Computed values

* orthorhombic Ta2O5 [Cmmm], Re_Ta center, 1 of 8 replaced: PBEsol (remark: doubtful) ΔE_sub 5.36 eV